DFT results

Within rev-vdW-DF2, the reaction CH3C(CH2)NCCH3* → CH3CNC(CH2)CH2* + H* on Co/Si-terminated CoSi2(110) (remark: this method missed its lab check; the surface itself rearranges) is found to have an activation barrier from the adsorbed reactant of 0.63 eV.